DFT results

La4SbP2Se (space group P2/m), carbon substituting for phosphorus (site 1 of 2), 1 in 8 by PBEsol → DOS within ~0.4 eV of E_F 0.287 states/eV per atom
Ca2RhAu3Ga4 (space group P-4m2), neutral rhodium-on-gold antisite (5-fold site), 30-atom cell, from the pure elements by PBEsol → energy of formation -0.14 eV
GaAl2BAs4 (space group Pmm2), neutral boron-on-gallium antisite, 64-atom cell, from the pure elements by r2SCAN+D4 (remark: doubtful: it includes the strain energy of another functional's geometry) → energy of formation 1.78 eV
KSrNb2O6 (space group Cmmm), nitrogen substituting for oxygen (site 1 of 2), 1 in 18 by PBEsol+DMFT → maximum long-time d-shell magnetic moment in the paramagnetic phase 0.109 μ_B, largest equal-time local magnetic moment of any d shell 1.439 μ_B